Task: estimate the r2SCAN+rVV10 result for IrNiSi(110) surface (space group F-43m, No. 216) (11.5 Å thick).
Answer: vacuum work function 5.09 eV